## NiPd3S4 (P42/m)
HSE06 results
electronic dielectric constant: 12.7
index of refraction (n): 3.56
birefringence δ: 0.051
normal-incidence reflectivity from ε_∞: 0.315
clamped-ion polarisability: 25.4 Å³ per formula unit

## trigonal lanthanum trifluoride
HSE06 results
electronic dielectric constant: 2.63
index of refraction (n): 1.62
birefringence δ: 0.005
normal-incidence reflectivity from ε_∞: 0.056
clamped-ion polarisability: 4.60 Å³ per formula unit
lab value: refractive index = 1.601 (single crystal, at 632.8 nm, 300 K)

## orthorhombic As3 Ga5 S3 (Pmm2)
HSE06 results
electronic dielectric constant: 7.48
index of refraction (n): 2.74
birefringence δ: 0.111
normal-incidence reflectivity from ε_∞: 0.216
clamped-ion polarisability: 41.0 Å³ per formula unit

## Li2CoSiO4 (Pna21)
HSE06 results
electronic dielectric constant: 2.87
index of refraction (n): 1.69
birefringence δ: 0.038
normal-incidence reflectivity from ε_∞: 0.066
clamped-ion polarisability: 7.51 Å³ per formula unit

## monoclinic Lu2 O4 Zn1 (C2/m)
r²SCAN results
electronic dielectric constant: 3.88
ionic contribution to the dielectric constant: 10.6
index of refraction (n): 1.97
birefringence δ: 0.063
normal-incidence reflectivity from ε_∞: 0.107
clamped-ion polarisability: 10.9 Å³ per formula unit

## tetragonal Ga1 Mo1 O6 Sc1 (P4_2nm)
r²SCAN results
electronic dielectric constant: 5.68
ionic contribution to the dielectric constant: 36.1
index of refraction (n): 2.38
birefringence δ: 0.078
normal-incidence reflectivity from ε_∞: 0.167
clamped-ion polarisability: 14.4 Å³ per formula unit

## Ga2MoO6 (P42/mnm)
HSE06 results
electronic dielectric constant: 5.39
index of refraction (n): 2.32
birefringence δ: 0.145
normal-incidence reflectivity from ε_∞: 0.158
clamped-ion polarisability: 13.2 Å³ per formula unit

## cubic dizinc titanate (Fd-3m)
r²SCAN results
electronic dielectric constant: 4.59
ionic contribution to the dielectric constant: 9.47
index of refraction (n): 2.14
birefringence δ: 0.000
normal-incidence reflectivity from ε_∞: 0.132
clamped-ion polarisability: 9.76 Å³ per formula unit
lab value: refractive index = 2.17 (at 589 nm)

## ScIrO4 (P21/c)
PBEsol+U results
electronic dielectric constant: 22.0
ionic contribution to the dielectric constant: 12.9
index of refraction (n): 4.70
birefringence δ: 1.150
normal-incidence reflectivity from ε_∞: 0.421
clamped-ion polarisability: 13.9 Å³ per formula unit

## tetragonal Al6 Cr1 O16 Sr4 (I-4m2)
r²SCAN results
remark: has imaginary modes
electronic dielectric constant: 2.64
index of refraction (n): 1.62
birefringence δ: 0.005
normal-incidence reflectivity from ε_∞: 0.057
clamped-ion polarisability: 35.6 Å³ per formula unit
maximum polar LO phonon wavenumber: 992 cm^-1

## NiInGaO4 (Imma)
HSE06 results
electronic dielectric constant: 4.02
index of refraction (n): 2.00
birefringence δ: 0.034
normal-incidence reflectivity from ε_∞: 0.112
clamped-ion polarisability: 9.41 Å³ per formula unit

## trigonal Ba2 O3 Sr1 (P-3m1)
r²SCAN results
electronic dielectric constant: 3.79
ionic contribution to the dielectric constant: 31.9
index of refraction (n): 1.95
birefringence δ: 0.001
normal-incidence reflectivity from ε_∞: 0.103
clamped-ion polarisability: 13.7 Å³ per formula unit